Computed values

orthorhombic CaAuAl in Pnma, No. 62, r2SCAN structure, axes b < a < c
functional: PBEsol
product of bulk resistivity and electron mean free path for current along a, with constant mean free path: 25.2 ×10⁻¹⁶ Ω m²
product of bulk resistivity and electron mean free path for current along b, with constant mean free path: 16.3 ×10⁻¹⁶ Ω m²
(ρ₀λ)_c, constant mean free path: 19.8 ×10⁻¹⁶ Ω m²
ρλ (constant λ, from direction-averaged σ): 19.8 ×10⁻¹⁶ Ω m²

[CoCl₅(OH)]³⁻ in aqueous solution, octahedral, singlet
functional: ωB97M-V/SMD//B3LYP-D4 with no outer waters
remark: a closed shell was kept, though an open one is lower
lowest Co–Cl Wiberg bond index: 0.35
highest Wiberg bond index (WBI) between Co and Cl: 0.42
WBI of the Co–O(hydroxide) bond: 0.49

dissociation of an isolated MoOS₂ molecule into MoS₂ and O⁻ upon capture of a free electron
functional: PBE0-D3(BJ)//ωB97X-D3(BJ)
remark: not checked against measurements
thermochemical onset at 0 K: 4.27 eV

Si(100)-(2×1):H with one H on each dimer atom, etch step H2O2(g) → H2O (near the surface, with no covalent bond to it) + O (on its neighbour Si and the site's own Si), with the surface's Si-Si (the named bond) parted (the first reaction of H2O2 near the Si-Si back bond of (*Si)2Si(OH)2; once the site has reacted with 1 H2O), 1.18 nm² cell
functional: HSE06-D3(BJ)//r²SCAN+rVV10 with a CCSD(T) cluster correction
remark: not checked against measurements
adsorption energy before reaction (negative if bound): -0.54 eV
reaction energy relative to the separated reactants: -5.91 eV

clean NiAl(110) surface, reaction H2 → H* + H*, 0.92 nm² cell
functional: r²SCAN+rVV10
remark: this method missed its lab check on barriers
reaction barrier from the adsorbed state: 0.07 eV
transition-state energy relative to the separated reactants: -0.01 eV

rupture of the Si–O bond of SiF₃-OSi(OH)₃ (a molecular model of SiO₂) by F⁻-assisted water attack in aqueous medium, 3 further explicit waters, etchant at 1 mol/L, an alternative to the lowest path found, associative path
functional: ωB97M-V/C-PCM//B3LYP-D4
remark: this method missed its lab check
Gibbs free energy barrier at 25 °C (largest rise from the reactants or any preceding minimum): 69.0 kJ/mol

first transition state in the aqueous cleavage of the Si-C bond of Si(OH)F2-CH2SiH3 (a cluster model of SiC or SiCO) by F⁻, 3 further explicit waters, etchant at 1 mol/L, associative path; at this point: Si-F forms
functional: B3LYP-D4/C-PCM
interatomic distance r(Si-C) for the bond to the departing group: 1.844 Å
imaginary frequency magnitude: 151 cm^-1
length of the partially formed Si-F bond: 2.342 Å
angle of the bond being formed to the leaving-group bond: 82 °

hydroxylated m-ZrO₂(-111) slab carrying 4.5 bridging OH per nm², full inhibitor layer of trimethoxy(propyl)silane (bound by Si(nPr)(OMe)3 + H* → SiC5H13O2* + CH4O), 1.33 nm² cell, 2.3 molecules per nm²
functional: optB88-vdW//r²SCAN+rVV10
remark: r2SCAN+rVV10 missed its lab check on layers' densities and losses; sensitive to the site
mean reaction energy per molecule: -1.77 eV
ΔE_r of re-attaching the weakest-held molecule: -1.96 eV

InP, germanium replacing phosphorus (GeP), charge -1, atom: In with 1 Ge at 2.55 Å and 3 P at 2.58 Å, 2.5 Å from the defect
functional: r2SCAN
ground-state Bader charge of In: 0.69 e
In Bader charge variation ΔQ with respect to the perfect lattice: -0.15 e

a single Cu adatom on monolayer MoSe2
functional: HSE06+D3(BJ)//r²SCAN+rVV10
remark: the same calculation in r2SCAN+rVV10 missed its lab check on metal adatoms
adatom adsorption energy, E_ads = E(slab+atom) − E(slab) − E(atom): -1.382 eV

NF₃ on F-terminated monoclinic HfO₂(-111), 18.3 F per nm², coverage 0.76 per nm², intact
functional: r²SCAN+rVV10
remark: the surface is metastable, as it has a lower form
Bader charge on the adsorbate (net, positive for electron loss): 0.01 e
vacuum energy level shift on adsorption: -0.12 eV

cubic LiRhIn₂ in Fm-3m, No. 225
functional: PBEsol
cell parameter a: 6.4255 Å

intergranular diffusion of Ni along the Σ5 (210)[001] symmetrical tilt boundary in fcc Ag
functional: PBEsol
remark: the same calculation in r2SCAN missed its lab check; may depend on the cell's width
sum of migration energy along [001] and any defect formation energy: 0.98 eV
sum of migration energy along [1-20] and any defect formation energy: 1.09 eV
minimum activation energy over directions, referenced to bulk diffusion: -1.02 eV
lowest grain-boundary diffusion activation energy relative to bulk, including the segregation energy: -1.31 eV

non-crystalline Si₃N₄ with 4.3 surface NH₂ and 4.3 surface NH per square nanometer, reaction NMe3 → C3H9N* (in which the surface's N-Si bond parts; NMe3 = trimethylamine), 1.16 nm² cell, gas at 10 Pa
functional: transition-state theory on r²SCAN+rVV10
remark: this method missed its lab check on sticking probabilities; its edge-sharing tetrahedra may be unusually reactive; one patch of a glass that a learned potential made; other bonds change too; the product can fall back, so it assumes a further step that takes 1 s; the slab has a lower form
lg(r_net / s⁻¹) per site, competing pathways excluded, T = 150 °C: -9.8
lg(r_net / s⁻¹) per site, competing pathways excluded, T = 250 °C: -10.0
lg(r_net / s⁻¹) per site, competing pathways excluded, T = 350 °C: -10.6
lg(r_net / s⁻¹) per site, competing pathways excluded, T = 450 °C: -11.0

RuO₂ adsorbed on the Ru(0001) surface precovered with 15.7 × 10^14 Si atoms/cm², 1.02 nm² cell
functional: RPBE//rev-vdW-DF2
remark: the same calculation in rev-vdW-DF2 missed its lab check on clean surfaces; the layer is metastable
adsorbate binding energy (negative = attractive): -5.07 eV
adsorption energy penalty vs. the clean surface (positive = weaker binding): -1.54 eV

gas-phase reaction CH3CHCCCH2 → CH2CCCH + CH3
functional: a collision-limit estimate on ωB97M(2)//PBE0-D3(BJ) with Lindemann falloff
remark: not checked against measurements
upper bound on the rate constant as log10(k/s⁻¹), 300 °C, 100 Pa N₂: -13.5